Calculated properties

- Sc2Ni3IrGe4 (space group P-4m2): r2SCAN meta-GGA electrons per atom (filled shells, Sc 3d) 1.9, band centre from the Fermi level (filled shells, Sc 3d) -2.25 eV, electrons per atom (filled shells, Ni 3d) 8.9, band centre from the Fermi level (filled shells, Ni 3d) -2.46 eV, electrons per atom (filled shells, Ir 5d) 8.1, band centre from the Fermi level (filled shells, Ir 5d) -3.47 eV
- Ag₃Cu₂Pd₄ (space group C2/m, monoclinic): r2SCAN meta-GGA electrons per atom (filled shells, Pd 4d) 9.5, band centre from the Fermi level (filled shells, Pd 4d) -2.19 eV, electrons per atom (filled shells, Cu 3d) 9.8, band centre from the Fermi level (filled shells, Cu 3d) -1.98 eV, electrons per atom (filled shells, Ag 4d) 9.8, band centre from the Fermi level (filled shells, Ag 4d) -4.47 eV
- ScPSe₃S (space group P1̄, triclinic): r²SCAN+rVV10 electrons per atom (filled shells, Sc 3d) 1.6, band centre from the valence band top (filled shells, Sc 3d) -2.36 eV, electrons per atom (filled shells, P 3p) 2.9, electrons per atom (filled shells, Se 4p) 4.4, band centre from the valence band top (filled shells, Se 4p) -2.37 eV, electrons per atom (filled shells, S 3p) 4.6
- Lu₂GeBr₂ (space group R3̄m, rhombohedral): r²SCAN+rVV10 electrons per atom (filled shells, Lu 5d) 1.9, electrons per atom (filled shells, Lu 4f) 14, band centre from the valence band top (filled shells, Lu 4f) -5.19 eV, electrons per atom (filled shells, Ge 4s) 1.3, band centre from the valence band top (filled shells, Ge 4s) -8.18 eV, electrons per atom (filled shells, Ge 4p) 3.4
- CrTlFr₂F₆ (space group Fm3̄m, cubic): r²SCAN+U electrons per atom (filled shells, Tl 6s) 1.9, band centre from the valence band top (filled shells, Tl 6s) -2.79 eV, electrons per atom (filled shells, Tl 6p) 0.5, band centre from the valence band top (filled shells, Tl 6p) -4.76 eV, electrons per atom (filled shells, Cr 3d) 3.9, band centre from the valence band top (filled shells, Cr 3d) -1.84 eV
- C₄H₈CuN₂O₆ (space group P2₁/c, monoclinic): r²SCAN+U+rVV10 electrons per atom (filled shells, N 2p) 4.2, band centre from the valence band top (filled shells, N 2p) -5.43 eV, electrons per atom (filled shells, H 1s) 0.6, band centre from the valence band top (filled shells, H 1s) -6.76 eV, electrons per atom (filled shells, Cu 3d) 9.2, band centre from the valence band top (filled shells, Cu 3d) -3.04 eV
- Sn₂Ir₂La (space group I4/mmm, tetragonal): r2SCAN meta-GGA electrons per atom (filled shells, La 5d) 2.1, band centre from the Fermi level (filled shells, La 5d) -2.59 eV, electrons per atom (filled shells, La 4f) 0.2, band centre from the Fermi level (filled shells, La 4f) -1.89 eV, electrons per atom (filled shells, Ir 5d) 8.1, band centre from the Fermi level (filled shells, Ir 5d) -2.83 eV
- La6Pd2Au (space group Immm): r2SCAN meta-GGA electrons per atom (filled shells, La 5d) 2.2, band centre from the Fermi level (filled shells, La 5d) -1.49 eV, electrons per atom (filled shells, La 4f) 0.1, band centre from the Fermi level (filled shells, La 4f) -1.64 eV, electrons per atom (filled shells, Pd 4d) 9.2, band centre from the Fermi level (filled shells, Pd 4d) -3.62 eV